First-principles data

CrMoCCl₂ (space group P2/m) / r²SCAN+rVV10 / net magnetic moment μ: 0.00 μ_B/atom